First-principles data

1. Ga2In2SSe3 (R3m, no. 160), under biaxial strain of +1.6% in the (0001) plane: PBE+D3(BJ) energy relative to the unstrained structure 3.355 meV/atom, half-trace of the in-plane stress tensor (compression negative) 1.331 GPa
2. NiCo2Li3O6 (C2/m, no. 12), under biaxial strain of -0.8% in the (001) plane: PET-OMat-S (machine-learned potential) energy relative to the unstrained structure 0.790 meV/atom, half-trace of the in-plane stress tensor (compression negative) -1.897 GPa